Simulation summary

Crystal, Symmetry, Case, Theory, Remark, Result
the reaction Si2H6* → SiH3SiH2* + H* on Si-terminated MnP-type RhSi(011) (axes b < a < c) precovered with 12.6 Si per nm², -, 1.58 nm² cell, rev-vdW-DF2, this method missed its lab check on clean surfaces' barriers; the search may have missed a lower arrangement of the layer, "energy barrier for the surface reaction from the adsorbed initial state 0.34 eV; reverse activation barrier from the separately adsorbed products 1.11 eV; transition-state level on the energy profile, with the gas-phase reactant as zero -0.10 eV"
diamond cubic silicon, "Fd-3m, no. 227", "As-Se pair (As_Si–Se_Si), charge 0, spin 1/2, about C3v symmetry, nucleus: Si with 4 Si at 2.34 to 2.36 Å, 5.8 Å from the atom with the most spin, mean of 3 alike", r²SCAN on HSE06 geometries, probably depends on the cell's size, site spin magnetisation (Voronoi-cell integration) 0.005 electrons